Computed values

| Crystal | Symmetry | Theory | B_0 [GPa] |
|---|---|---|---|
| Cs2VPbBr6 | Fm-3m | PBEsol | 28 |